First-principles data

formula, symmetry, system, theory, remark, result, observed
K2Na2SeTe, P4mm, "Rb substituting for Na, 1 in 8", r2SCAN+D4+SOC, -, calculated largest energy gap near the Fermi level 2.193 eV; calculated energy gap between occupied and unoccupied states 2.193 eV, -
dimagnesium titanate, P4₁22, "Hf on the Ti site, 1 in 4", DD-r2SCANH, -, calculated largest energy gap near the Fermi level 6.305 eV; calculated energy gap between occupied and unoccupied states 6.305 eV, -
strontium hafnium oxide, Cmcm, "Gd on the Sr site (4-fold site), 1 in 8", HSE06, -, calculated largest energy gap near the Fermi level 5.291 eV; calculated energy gap between occupied and unoccupied states 0.000 eV, "undoped SrHfO3 (cubic perovskite, Pm-3m): band gap = 6.1 eV"
BeAg2SiSe4, I-4, -, PBEsol+U+SOC, -, calculated largest energy gap near the Fermi level 1.246 eV; calculated energy gap between occupied and unoccupied states 1.246 eV, -
2H-stannic sulfide, -, "Te on the Sn site, 1 in 9", EV93, -, calculated largest energy gap near the Fermi level 1.341 eV; calculated energy gap between occupied and unoccupied states 1.341 eV, SnS2 (P-3m1): band gap = 2.2 eV (n-type)
Zn₃Ga₂Sn₃N₈, P4̄, "C on the N site (next to 1 Ga, 2 Sn and 1 Zn), 12.5% C", HSE06, -, calculated largest energy gap near the Fermi level 1.198 eV; calculated energy gap between occupied and unoccupied states 0.000 eV, -
chalcopyrite CdSnP2, I-42d, "Ta substituting for Sn, 1 in 8", HSE06, -, calculated largest energy gap near the Fermi level 0.723 eV; calculated energy gap between occupied and unoccupied states 0.510 eV; total spin moment m_s of the cell 0.999 μ_B; maximum atom-resolved spin moment 0.551 μ_B, "undoped CdSnP2 (chalcopyrite, I-42d): band gap = 1.17 eV"
InGa3Se2S2, P-3m1, "Ge substituting for Ga (next to 1 Ga and 3 Se), 1 in 18", HSE06+D3(BJ), doubtful, calculated largest energy gap near the Fermi level 1.001 eV; total spin moment m_s of the cell 1 μ_B, -
CaPdF₅, C2/c, "O on the F site (site 1 of 3), 3.33% O", HISS, "doubtful: a hybrid seldom loses a moment, so this one has probably kept a false state from its start", calculated largest energy gap near the Fermi level 1.131 eV; calculated energy gap between occupied and unoccupied states 0.000 eV; total spin moment m_s of the cell 0.000 μ_B; maximum atom-resolved spin moment 0.725 μ_B, -
CdHg₂Te₃, Cc, "Zn on the Cd site, 1 in 6", HSE06, -, calculated largest energy gap near the Fermi level 0.441 eV; calculated energy gap between occupied and unoccupied states 0.441 eV, -
cubic magnesium fluorozirconate, -, "Nb on the Zr site, 1 in 4", sX-LDA, -, calculated largest energy gap near the Fermi level 5.601 eV; calculated energy gap between occupied and unoccupied states 2.159 eV; total spin moment m_s of the cell 1 μ_B; maximum atom-resolved spin moment 0.852 μ_B, -
Ga2PBi, I-42d, "neutral P-on-Bi antisite, 32-atom cell", HSE06, -, calculated largest energy gap near the Fermi level 0.454 eV; calculated energy gap between occupied and unoccupied states 0.454 eV, -
CaZn₃F₈, Cm, "neutral F monovacancy (site 2 of 8), 36-atom cell", HSE03, -, calculated largest energy gap near the Fermi level 4.007 eV; calculated energy gap between occupied and unoccupied states 0.968 eV; total spin moment m_s of the cell 1 μ_B; maximum atom-resolved spin moment 0.107 μ_B, -
dicesium uranium hexabromide, Fm3̄m, "neutral Cs monovacancy, 36-atom cell", SOGGA, -, calculated largest energy gap near the Fermi level 1.835 eV; calculated energy gap between occupied and unoccupied states 0.000 eV, -
ordered Ga₀.₈Al₀.₂P₀.₈As₀.₂, I4̄m2, -, PBEsol, -, calculated largest energy gap near the Fermi level 1.316 eV; calculated energy gap between occupied and unoccupied states 1.316 eV, -
calcium fluorotitanate, R3̄, -, HSE06, -, calculated largest energy gap near the Fermi level 7.044 eV; calculated energy gap between occupied and unoccupied states 7.044 eV, -
Ba3SiCl2, Immm, "neutral Cl vacancy, 30-atom cell", PBE0, -, calculated largest energy gap near the Fermi level 0.777 eV; calculated energy gap between occupied and unoccupied states 0.777 eV; total spin moment m_s of the cell 1 μ_B; maximum atom-resolved spin moment 0.029 μ_B, -
Sc₂MnTeO₈, Cmmm, "neutral Sc monovacancy, 24-atom cell", PBEsol, doubtful, calculated largest energy gap near the Fermi level 0.259 eV, -
kesterite-type Cu₂ZnGeTe₄, -, "Mn on the Ge site, 1 in 4", HSE06, "doubtful: the moment doesn't fit the electron count, so bands are partly filled on this k-mesh", calculated largest energy gap near the Fermi level 0.303 eV; calculated energy gap between occupied and unoccupied states 0.000 eV; total spin moment m_s of the cell 3.75 μ_B; maximum atom-resolved spin moment 4.496 μ_B, -
Mg3ZnO4, Cm, "Au substituting for Mg (site 1 of 3), 1 in 12", DD-PBE0, doubtful, calculated largest energy gap near the Fermi level 2.485 eV, -
NaMg₂InSe₄, I4̄2m, "Ga on the In site, 1 in 5", WC, -, calculated largest energy gap near the Fermi level 2.058 eV; calculated energy gap between occupied and unoccupied states 2.058 eV, -
La₂Ti₂SiO₉, C2/m, "Bi on the Ti site (site 1 of 2), 1 in 4", HSE06, "doubtful: a missing or small moment may come from starting with too little spin, or none", calculated largest energy gap near the Fermi level 1.840 eV; calculated energy gap between occupied and unoccupied states 0.000 eV; total spin moment m_s of the cell 0.000 μ_B; maximum atom-resolved spin moment 0.000 μ_B, -
ordered Cd₀.₁₂₅Zn₀.₈₇₅S₀.₆₂₅Se₀.₃₇₅, P3m1, "N on the S site (site 2 of 5), 1 in 15", HSE06, -, calculated largest energy gap near the Fermi level 2.451 eV; calculated energy gap between occupied and unoccupied states 0.000 eV, -
NaZnSO₄F, C2/c, "neutral Na monovacancy, 32-atom cell", HSE06, -, calculated largest energy gap near the Fermi level 6.436 eV; calculated energy gap between occupied and unoccupied states 0.091 eV; total spin moment m_s of the cell 1 μ_B; maximum atom-resolved spin moment 0.097 μ_B, -